Relaxed structures from a DFT study of Si on In's site next to interstitial H in InP (F-43m)

They can include metastable forms and reference structures, such as a clean host or a free molecule. Learned potentials proposed many of the starting structures, and made any amorphous part.

A periodic cell (HIn127P128Si), relaxed in DD-r2SCAN (10.3% exact exchange):
257
Lattice="-11.784 11.784 11.784 11.784 -11.784 11.784 11.784 11.784 -11.784" pbc="T T T"
In 11.786 8.84 -8.84
In 8.839 11.786 -8.84
P 7.36 7.361 -7.357
P 13.253 7.364 -7.364
P 10.311 10.312 -7.366
P 7.363 13.254 -7.364
In 5.889 5.889 -5.874
In 11.777 5.892 -5.889
In 8.837 8.838 -5.892
In 5.891 11.778 -5.889
P 7.322 4.405 -4.377
P 13.257 4.42 -4.42
P 4.405 7.323 -4.377
P 10.302 7.361 -4.414
P 7.36 10.303 -4.414
P 13.253 10.31 -4.418
P 4.42 13.257 -4.42
P 10.309 13.254 -4.418
In 11.783 2.948 -2.946
In 17.673 2.946 -2.947
In 5.796 3 -2.851
In 2.999 5.797 -2.851
In 8.82 5.889 -2.943
In 14.73 5.894 -2.947
In 5.889 8.82 -2.943
In 11.777 8.835 -2.946
In 2.947 11.784 -2.946
In 8.835 11.778 -2.946
In 5.893 14.73 -2.947
In 2.946 17.674 -2.947
P 7.368 1.496 -1.494
P 19.146 1.474 -1.474
P 10.31 4.422 -1.475
P 16.201 4.418 -1.472
P 7.322 7.323 -1.459
P 1.496 7.368 -1.494
P 13.257 7.366 -1.474
P 4.421 10.311 -1.475
P 10.294 10.294 -1.468
P 7.365 13.257 -1.474
P 4.418 16.202 -1.472
P 1.473 19.147 -1.474
P 1.544 1.545 -1.42
P 4.199 4.199 -1.253
In 5.796 5.797 -0.054
In 0.016 0.017 -0.008
In 11.785 0.001 -0.002
In 17.675 -0.001 0.001
In 8.839 2.947 0
In 14.729 2.943 0.003
In 20.617 2.942 0.005
In 11.783 5.892 -0.002
In 2.946 8.84 0
In 8.809 8.81 -0.003
In 0 11.786 -0.002
In 5.891 11.784 -0.002
In 11.773 11.774 -0.002
In 2.942 14.73 0.003
In -0.002 17.675 0.001
In 2.941 20.618 0.004
Si 2.544 2.544 0.402
H 1.665 1.665 1.281
P 4.366 1.545 1.401
P 1.544 4.366 1.401
P 1.476 -1.472 1.47
P 13.257 -1.472 1.473
P 19.147 -1.474 1.476
P 7.332 -1.441 1.464
P 10.313 1.475 1.471
P 16.201 1.468 1.479
P 7.368 4.441 1.45
P 13.259 4.423 1.475
P -1.442 7.333 1.465
P 4.44 7.368 1.45
P 10.313 7.369 1.472
P 1.474 10.314 1.471
P 7.368 10.314 1.472
P -1.473 13.258 1.473
P 4.422 13.259 1.475
P 1.467 16.202 1.479
P -1.475 19.148 1.476
In 5.887 -2.941 2.944
In 11.782 -2.942 2.946
In 2.953 0.017 2.93
In 8.83 0.008 2.938
In 11.785 2.948 2.945
In 17.675 2.945 2.947
In 0.016 2.954 2.93
In 5.887 2.994 2.911
In -2.941 5.887 2.944
In 2.993 5.887 2.911
In 8.837 5.898 2.939
In 0.007 8.831 2.938
In 5.897 8.837 2.939
In 11.784 8.842 2.948
In -2.942 11.782 2.946
In 2.947 11.786 2.945
In 8.842 11.785 2.948
In 2.944 17.675 2.947
In 17.675 -2.949 2.953
In 14.732 -0.01 2.956
In 14.728 5.9 2.952
In -0.011 14.733 2.956
In 5.899 14.729 2.952
In -2.949 17.676 2.953
P 7.364 -4.414 4.414
P 13.257 -4.415 4.417
P 4.415 -1.467 4.413
P 10.303 -1.467 4.413
P 16.198 -1.49 4.436
P 1.476 1.477 4.418
P 7.332 1.482 4.387
P 13.257 1.473 4.418
P -1.468 4.415 4.414
P 4.418 4.419 4.423
P 10.306 4.42 4.414
P 16.202 4.421 4.419
P 1.481 7.333 4.387
P -4.415 7.364 4.414
P 7.367 7.368 4.419
P 13.258 7.377 4.43
P -1.467 10.303 4.413
P 4.42 10.307 4.414
P 10.316 10.317 4.427
P -4.416 13.258 4.417
P 1.473 13.258 4.418
P 7.376 13.258 4.43
P -1.49 16.199 4.436
P 4.42 16.203 4.419
In 5.893 -5.89 5.89
In 11.79 -5.886 5.893
In 14.733 -2.974 5.92
In 2.943 -2.943 5.889
In 8.836 -2.943 5.889
In 0.002 0.002 5.89
In 5.887 0.002 5.887
In 11.782 0.001 5.888
In -2.944 2.943 5.889
In 2.941 2.942 5.896
In 8.821 2.945 5.874
In 14.73 2.946 5.892
In -5.891 5.894 5.89
In 0.002 5.887 5.887
In 5.895 5.896 5.893
In 11.782 5.893 5.89
In -2.944 8.837 5.889
In 2.944 8.822 5.874
In 8.84 8.841 5.893
In -5.887 11.791 5.893
In 0 11.782 5.888
In 5.892 11.782 5.89
In -2.975 14.734 5.92
In 2.945 14.731 5.892
P 7.366 -7.365 7.365
P 13.279 -7.343 7.362
P 4.42 -4.417 7.363
P 10.31 -4.416 7.362
P 7.364 -1.468 7.36
P 13.257 -1.47 7.362
P 4.419 1.473 7.367
P 10.3 1.474 7.353
P -4.417 4.42 7.363
P 1.473 4.42 7.367
P 7.365 4.419 7.364
P 13.255 4.419 7.362
P -7.366 7.367 7.365
P -1.469 7.364 7.36
P 4.418 7.365 7.364
P 10.315 7.37 7.366
P -4.417 10.311 7.362
P 1.474 10.301 7.353
P 7.369 10.316 7.366
P -7.344 13.28 7.362
P -1.471 13.258 7.362
P 4.418 13.256 7.362
In 11.819 -8.79 8.843
In 8.836 -5.888 8.834
In 5.893 -2.943 8.836
In 11.79 -2.947 8.832
In 2.944 -0.001 8.839
In 8.839 -0.002 8.837
In -0.002 2.945 8.839
In 5.892 2.946 8.84
In 11.778 2.945 8.83
In -2.944 5.894 8.836
In 2.946 5.893 8.84
In 8.84 5.894 8.836
In -5.888 8.837 8.834
In -0.002 8.84 8.837
In 5.893 8.841 8.836
In 11.786 8.843 8.843
In -8.791 11.819 8.843
In -2.947 11.791 8.832
In 2.944 11.778 8.83
In 8.842 11.786 8.843
P 10.306 -7.365 10.311
P 7.366 -4.419 10.311
P 4.42 -1.473 10.311
P 10.315 -1.477 10.31
P 1.467 1.467 10.313
P 7.367 1.472 10.311
P 13.254 1.475 10.307
P -1.474 4.421 10.311
P 4.418 4.418 10.313
P 10.31 4.419 10.309
P -4.419 7.367 10.311
P 1.471 7.368 10.311
P 7.367 7.367 10.31
P -7.366 10.307 10.311
P -1.477 10.316 10.31
P 4.418 10.311 10.309
P 10.316 10.317 10.315
P 1.475 13.255 10.307
In 11.819 -5.897 11.736
In -5.897 11.819 11.736
In 5.889 -5.891 11.784
In 8.856 -2.962 11.785
In 2.945 -2.946 11.783
In 5.899 -0.006 11.785
In -2.946 2.945 11.783
In 2.942 2.943 11.784
In 8.838 2.947 11.785
In -5.892 5.89 11.784
In -0.006 5.9 11.785
In 5.893 5.893 11.784
In 2.946 8.838 11.785
In 8.84 8.841 11.787
In -2.963 8.857 11.785
P 10.311 -10.307 13.254
P 7.362 -7.364 13.257
P 4.418 -4.416 13.258
P 1.473 -1.472 13.256
P 7.376 -1.484 13.256
P -1.473 1.473 13.256
P 4.423 1.471 13.255
P -4.417 4.419 13.258
P 1.47 4.423 13.255
P 7.365 4.42 13.257
P -7.365 7.363 13.257
P -1.484 7.377 13.256
P 4.42 7.366 13.257
In 5.892 -2.944 14.732
In 2.947 0.001 14.728
In 0 2.948 14.728
In 5.891 2.948 14.73
In -2.945 5.893 14.732
In 2.947 5.892 14.73
P 4.42 -1.468 16.207
P 1.474 1.475 16.2
P -1.469 4.42 16.207
P 4.421 4.421 16.204
In 2.944 -2.927 17.692
In 0.007 0.008 17.683
In -2.928 2.945 17.692
In 2.946 2.947 17.674
P 1.481 -1.441 19.182
P -1.442 1.482 19.182

A periodic cell (HIn127P128Si, charge +2), relaxed in r2SCAN:
257
Lattice="-11.8135 11.8135 11.8135 11.8135 -11.8135 11.8135 11.8135 11.8135 -11.8135" pbc="T T T"
In 11.813 8.866 -8.851
In 8.863 11.814 -8.853
P 7.387 7.385 -7.376
P 13.289 7.402 -7.362
P 10.343 10.345 -7.37
P 7.397 13.29 -7.367
In 5.916 5.916 -5.889
In 11.816 5.913 -5.896
In 8.866 8.867 -5.897
In 5.911 11.818 -5.897
P 7.386 4.432 -4.424
P 13.288 4.429 -4.428
P 4.429 7.383 -4.424
P 10.346 7.398 -4.42
P 16.24 7.384 -4.428
P 7.39 10.342 -4.422
P 7.377 16.246 -4.433
In 8.867 5.915 -2.95
In 14.767 5.9 -2.952
In 5.898 14.77 -2.955
In 5.908 2.957 -2.945
In 2.956 5.904 -2.945
In 5.91 8.864 -2.95
In 11.822 8.876 -2.943
In 8.86 11.822 -2.944
P 7.383 1.476 -1.474
P 19.194 1.476 -1.475
P 4.433 4.433 -1.471
P 10.337 4.429 -1.48
P 16.249 4.428 -1.482
P 1.478 7.378 -1.47
P 7.398 7.399 -1.475
P 13.287 7.381 -1.48
P 4.428 10.336 -1.477
P 10.371 10.379 -1.467
P 1.485 13.285 -1.478
P 7.372 13.291 -1.477
P 4.424 16.246 -1.48
P 1.481 19.199 -1.478
In 11.812 0.004 -0.005
In 17.722 0.004 0.005
In 2.948 2.955 -0.003
In 8.863 2.953 -0.005
In 14.774 2.95 -0.007
In 20.669 2.952 0.002
In 5.914 5.917 -0.005
In 11.812 5.902 -0.002
In 17.718 5.9 0
In 14.756 8.835 0.011
In 2.952 8.862 -0.001
In 8.876 8.882 0
In 0.015 11.815 0.006
In 5.897 11.814 0.002
In 2.956 14.768 0.005
In 8.831 14.764 0.007
In 0.021 17.729 0.014
In 5.898 17.718 -0.003
P 13.285 -1.47 1.481
P 19.195 -1.48 1.48
P 4.431 1.471 1.468
P 10.338 1.478 1.473
P 16.248 1.479 1.481
P 22.145 1.473 1.476
P 1.464 4.434 1.469
P 7.387 4.432 1.469
P 13.301 4.432 1.466
P 19.195 4.429 1.478
P 4.431 7.386 1.472
P 10.338 7.387 1.471
P 1.479 10.333 1.483
P 7.378 10.337 1.475
P 13.286 10.325 1.481
P -1.47 13.289 1.481
P 4.424 13.285 1.485
P 10.311 13.289 1.485
P 1.484 16.247 1.489
P 7.37 16.243 1.482
P -1.476 19.195 1.481
P 4.423 19.192 1.475
P 1.47 22.147 1.474
In 2.947 0.001 2.937
In 8.87 -0.012 2.94
In 5.915 2.945 2.93
In 11.833 2.948 2.933
In -0.008 2.956 2.944
In 2.939 5.916 2.932
In 8.855 5.912 2.942
In 17.727 -2.935 2.979
In 14.772 0.004 2.955
In 17.729 2.951 2.962
In 14.769 5.902 2.955
In -0.01 8.866 2.953
In 5.901 8.861 2.95
In 11.801 8.85 2.966
In 2.953 11.804 2.966
In 8.839 11.802 2.968
In 0.009 14.769 2.961
In 5.896 14.763 2.96
In -2.937 17.727 2.975
In 2.952 17.732 2.972
P 4.414 -1.498 4.405
P 10.342 -1.486 4.425
P 16.241 -1.471 4.441
P 1.472 1.475 4.422
P 7.39 1.472 4.419
P 13.293 1.478 4.428
P -1.486 4.428 4.425
P 4.43 4.43 4.398
P 10.368 4.449 4.399
P 16.246 4.429 4.429
P 1.472 7.382 4.429
P 7.381 7.385 4.429
P 13.295 7.387 4.429
P -1.49 10.345 4.424
P 4.427 10.319 4.447
P 10.33 10.334 4.437
P 1.477 13.286 4.435
P 7.375 13.287 4.438
P -1.472 16.241 4.439
P 4.426 16.244 4.436
In 5.92 -0.057 5.846
In 8.927 2.942 5.84
In 8.869 -2.966 5.897
In 14.77 -2.974 5.893
In 2.948 -2.93 5.938
In 0.002 0.013 5.918
In 11.827 -0.012 5.896
In -2.939 2.956 5.928
In 2.949 2.973 5.858
In 14.772 2.953 5.903
In -0.021 5.914 5.89
In 5.878 5.914 5.869
In 11.824 5.912 5.912
In 2.945 8.842 5.922
In -2.963 8.867 5.901
In 8.852 8.859 5.914
In -0.007 11.814 5.904
In 5.899 11.808 5.915
In 11.799 11.802 5.927
In -2.975 14.769 5.892
In 2.951 14.766 5.911
In 8.863 14.761 5.904
In 5.905 17.718 5.906
P 4.412 1.445 7.33
P 7.45 4.479 7.316
P 13.284 -7.384 7.397
P 10.339 -4.436 7.381
P 7.389 -1.482 7.378
P 13.294 -1.493 7.373
P 1.491 -1.416 7.433
P -1.443 1.488 7.427
P 10.348 1.472 7.376
P 16.241 1.477 7.384
P 1.462 4.409 7.365
P 13.298 4.432 7.38
P 4.425 7.339 7.421
P -1.484 7.385 7.38
P 10.337 7.385 7.385
P -4.438 10.342 7.376
P 1.473 10.333 7.384
P 7.373 10.325 7.393
P -7.383 13.291 7.395
P -1.493 13.29 7.37
P 4.428 13.289 7.386
P 10.328 13.287 7.392
In 6.285 2.626 8.481
In 8.92 -0.057 8.847
In 2.843 5.927 8.842
In 11.806 -8.864 8.871
In 8.86 -5.909 8.861
In 5.916 -2.968 8.85
In 11.827 -2.971 8.854
In 2.985 0.035 8.932
In 14.769 -0.01 8.852
In 11.837 2.945 8.852
In 0.013 2.985 8.906
In -2.971 5.916 8.85
In 8.897 5.914 8.889
In 14.771 5.917 8.853
In -5.91 8.864 8.856
In -0.026 8.879 8.852
In 5.895 8.857 8.871
In 11.816 8.861 8.865
In -8.863 11.814 8.87
In -2.963 11.818 8.856
In 2.948 11.818 8.858
In 8.851 11.808 8.867
In -0.009 14.764 8.851
In 5.912 14.765 8.855
H 4.799 3.463 9.968
P 13.282 -10.342 10.343
P 10.33 -7.383 10.341
P 7.381 -4.429 10.34
P 4.424 -1.499 10.342
P -1.502 4.43 10.343
P 10.368 4.43 10.337
P 7.346 7.339 10.342
P -4.436 7.383 10.337
P -7.383 10.335 10.338
P -1.487 10.342 10.339
P 4.428 10.341 10.338
P 10.319 10.319 10.339
P 1.472 13.292 10.332
P 10.361 -1.498 10.352
P 7.436 1.445 10.354
P 1.452 7.407 10.355
P 1.597 1.625 10.504
P 4.07 4.446 10.697
In 11.795 -5.895 11.814
In 8.828 -2.93 11.818
In 5.834 0.035 11.782
In 8.908 2.973 11.817
In 0.001 5.877 11.79
In -2.94 8.839 11.81
In 8.844 8.842 11.821
In -8.859 8.862 11.814
In 2.949 8.886 11.817
In -5.899 11.803 11.81
In 11.8 11.804 11.813
In 0.013 0.023 11.862
Si 2.833 2.938 11.934
In 5.924 5.927 11.924
P 4.262 1.625 13.17
P 1.543 4.302 13.223
P 4.433 -4.433 13.293
P 10.314 -4.411 13.291
P 7.333 -1.416 13.275
P 7.401 4.409 13.305
P -1.452 7.349 13.291
P 4.412 7.407 13.315
P -4.419 10.321 13.286
In 8.849 -5.901 14.764
In 5.896 -2.938 14.758
In 2.904 0.023 14.754
In 8.848 0.013 14.764
In -0.016 2.906 14.783
In 5.86 2.985 14.754
In -2.958 5.896 14.765
In 2.976 5.878 14.766
In -5.901 8.842 14.753
In 0.005 8.853 14.762
P 7.373 -4.415 16.234
P 4.42 -1.435 16.209
P 7.34 1.488 16.21
P -1.464 4.425 16.23
P 1.475 7.349 16.218
P -4.428 7.377 16.241
P 1.468 1.475 16.269
P 4.423 4.43 16.269
In 5.903 -5.899 17.713
In 2.953 -2.931 17.704
In 5.897 0.008 17.72
In 2.946 2.95 17.749
In 0.001 5.897 17.724
P 4.428 -4.415 19.182
P 1.478 -1.477 19.202
P -4.425 4.431 19.192

A periodic cell (HIn127P128Si), relaxed in r2SCAN:
257
Lattice="-11.8135 11.8135 11.8135 11.8135 -11.8135 11.8135 11.8135 11.8135 -11.8135" pbc="T T T"
In 11.815 8.862 -8.862
In 8.862 11.816 -8.862
P 7.378 7.379 -7.374
P 13.286 7.382 -7.382
P 10.337 10.338 -7.384
P 7.382 13.287 -7.382
In 5.903 5.904 -5.888
In 11.806 5.907 -5.904
In 8.859 8.86 -5.906
In 5.906 11.807 -5.904
P 7.339 4.416 -4.386
P 13.29 4.432 -4.431
P 4.415 7.34 -4.386
P 10.327 7.379 -4.425
P 7.378 10.328 -4.425
P 13.286 10.336 -4.429
P 4.431 13.29 -4.431
P 10.335 13.287 -4.429
In 11.813 2.955 -2.953
In 17.718 2.954 -2.954
In 8.841 5.904 -2.95
In 14.767 5.908 -2.955
In 5.903 8.842 -2.95
In 11.806 8.857 -2.953
In 2.955 11.814 -2.953
In 8.857 11.807 -2.953
In 5.908 14.767 -2.955
In 2.953 17.718 -2.954
In 5.81 3.006 -2.857
In 3.005 5.81 -2.857
P 7.387 1.5 -1.498
P 19.194 1.477 -1.477
P 10.336 4.433 -1.479
P 16.242 4.429 -1.476
P 7.339 7.34 -1.462
P 1.499 7.387 -1.498
P 13.29 7.384 -1.478
P 4.432 10.336 -1.479
P 10.319 10.319 -1.472
P 7.384 13.29 -1.478
P 4.429 16.242 -1.476
P 1.477 19.195 -1.477
P 1.549 1.55 -1.424
P 4.206 4.206 -1.253
In 5.81 5.81 -0.053
In 0.017 0.018 -0.008
In 11.815 0.001 -0.002
In 17.719 -0.001 0.001
In 20.669 2.949 0.004
In 8.862 2.954 0
In 14.767 2.95 0.003
In 11.813 5.906 -0.002
In 8.831 8.831 -0.003
In 2.953 8.862 0
In 0 11.816 -0.002
In 5.906 11.814 -0.002
In 11.802 11.803 -0.003
In 2.95 14.767 0.003
In -0.002 17.72 0.001
In 2.949 20.67 0.004
Si 2.553 2.553 0.4
H 1.671 1.672 1.282
P 4.377 1.55 1.403
P 1.549 4.378 1.404
P 13.291 -1.476 1.477
P 19.195 -1.478 1.48
P 7.351 -1.445 1.468
P 10.339 1.478 1.475
P 16.242 1.471 1.483
P 13.292 4.434 1.479
P 7.387 4.452 1.454
P -1.446 7.351 1.468
P 4.451 7.387 1.454
P 10.339 7.387 1.476
P 1.478 10.34 1.475
P 7.386 10.339 1.476
P -1.476 13.291 1.477
P 4.434 13.293 1.479
P 1.47 16.242 1.483
P -1.478 19.196 1.48
In 2.961 0.018 2.935
In 8.853 0.008 2.946
In 0.017 2.961 2.935
In 5.902 3.001 2.918
In 3 5.903 2.918
In 8.859 5.913 2.947
In 0.007 8.853 2.946
In 5.912 8.86 2.947
In 17.719 -2.956 2.96
In 5.901 -2.948 2.951
In 11.811 -2.949 2.953
In 14.769 -0.011 2.964
In 11.815 2.955 2.953
In 17.719 2.952 2.955
In -2.949 5.902 2.951
In 14.766 5.914 2.959
In 11.814 8.865 2.955
In -2.949 11.812 2.953
In 2.955 11.816 2.953
In 8.864 11.814 2.955
In -0.011 14.77 2.964
In 5.914 14.766 2.959
In -2.957 17.72 2.96
In 2.952 17.72 2.955
P 7.382 -4.425 4.425
P 13.291 -4.427 4.428
P 4.426 -1.471 4.424
P 10.329 -1.471 4.424
P 16.238 -1.494 4.448
P 1.48 1.48 4.429
P 7.351 1.485 4.398
P 13.291 1.477 4.429
P -1.471 4.426 4.424
P 4.429 4.43 4.434
P 10.332 4.431 4.426
P 16.243 4.432 4.43
P -4.426 7.383 4.425
P 1.485 7.351 4.399
P 7.386 7.386 4.43
P 13.291 7.395 4.441
P -1.471 10.329 4.424
P 4.431 10.333 4.426
P 10.342 10.343 4.438
P -4.427 13.291 4.428
P 1.476 13.291 4.429
P 7.395 13.291 4.441
P -1.495 16.239 4.448
P 4.431 16.243 4.43
In 5.908 -5.905 5.904
In 11.82 -5.901 5.907
In 2.95 -2.95 5.904
In 8.858 -2.951 5.904
In 14.77 -2.982 5.936
In 0.002 0.002 5.905
In 5.901 0.002 5.902
In 11.811 0.001 5.902
In 2.949 2.949 5.911
In -2.951 2.951 5.904
In 8.843 2.952 5.888
In 14.767 2.953 5.907
In -5.905 5.908 5.904
In 0.002 5.902 5.902
In 5.91 5.91 5.907
In 11.811 5.907 5.905
In 2.951 8.844 5.888
In -2.951 8.859 5.904
In 8.862 8.863 5.908
In -5.901 11.82 5.907
In 0 11.812 5.902
In 5.907 11.812 5.905
In -2.983 14.77 5.936
In 2.952 14.768 5.907
P 7.384 -7.384 7.383
P 13.313 -7.362 7.38
P 4.431 -4.427 7.381
P 10.336 -4.427 7.381
P 7.382 -1.472 7.379
P 13.291 -1.474 7.38
P 4.43 1.477 7.385
P 10.326 1.478 7.372
P -4.428 4.431 7.381
P 1.477 4.431 7.385
P 7.383 4.43 7.382
P 13.288 4.43 7.381
P -7.384 7.385 7.383
P -1.472 7.383 7.379
P 4.429 7.384 7.382
P 10.341 7.388 7.384
P -4.428 10.337 7.381
P 1.477 10.326 7.371
P 7.387 10.342 7.384
P -7.362 13.313 7.38
P -1.474 13.291 7.38
P 4.429 13.289 7.381
In 11.849 -8.813 8.865
In 8.859 -5.903 8.856
In 5.908 -2.951 8.858
In 11.82 -2.953 8.854
In 2.952 -0.001 8.861
In 8.862 -0.002 8.86
In -0.002 2.952 8.861
In 5.907 2.954 8.862
In 11.807 2.953 8.853
In -2.951 5.908 8.858
In 2.953 5.908 8.862
In 8.862 5.909 8.859
In -5.903 8.86 8.857
In -0.002 8.862 8.86
In 5.908 8.863 8.859
In 11.815 8.865 8.865
In -8.813 11.849 8.865
In -2.954 11.82 8.854
In 2.952 11.808 8.853
In 8.865 11.816 8.865
P 10.333 -7.384 10.337
P 7.384 -4.43 10.337
P 4.431 -1.477 10.337
P 10.341 -1.48 10.336
P 1.47 1.471 10.338
P 7.386 1.476 10.337
P 13.287 1.479 10.333
P -1.477 4.432 10.337
P 4.429 4.429 10.338
P 10.336 4.43 10.335
P -4.43 7.385 10.337
P 1.475 7.386 10.337
P 7.385 7.386 10.336
P -7.384 10.333 10.337
P -1.481 10.341 10.336
P 4.429 10.337 10.335
P 10.342 10.343 10.341
P 1.479 13.288 10.333
In 5.904 -5.906 11.813
In 11.848 -5.911 11.766
In 2.952 -2.953 11.813
In 8.878 -2.97 11.815
In 5.914 -0.006 11.814
In -2.954 2.953 11.812
In 2.95 2.95 11.813
In 8.86 2.955 11.814
In -5.906 5.905 11.813
In -0.006 5.914 11.814
In 5.908 5.908 11.813
In -2.97 8.879 11.815
In 2.954 8.86 11.814
In 8.862 8.863 11.816
In -5.911 11.849 11.766
P 10.337 -10.333 13.287
P 7.381 -7.383 13.29
P 4.43 -4.427 13.291
P 1.476 -1.476 13.289
P 7.395 -1.487 13.289
P -1.476 1.477 13.289
P 4.434 1.475 13.288
P -4.428 4.43 13.291
P 1.474 4.434 13.288
P 7.384 4.431 13.29
P -7.383 7.382 13.29
P -1.488 7.395 13.289
P 4.431 7.384 13.29
P -10.334 10.338 13.287
In 5.907 -2.951 14.769
In 2.955 0.001 14.765
In 0 2.955 14.765
In 5.906 2.955 14.767
In -2.952 5.907 14.769
In 2.955 5.906 14.767
P 4.431 -1.472 16.248
P 1.478 1.478 16.241
P -1.473 4.431 16.247
P 4.432 4.432 16.244
In 2.952 -2.935 17.737
In 0.007 0.008 17.727
In -2.935 2.952 17.737
In 2.953 2.954 17.718
P 1.485 -1.445 19.229
P -1.446 1.485 19.229
